We ran r²SCAN+rVV10 on RhAlCl$_6$ (C2) and found that its nearest-neighbour Al–Cl distance is 2.32 Å and its nearest-neighbour Rh–Cl distance is 2.34 Å.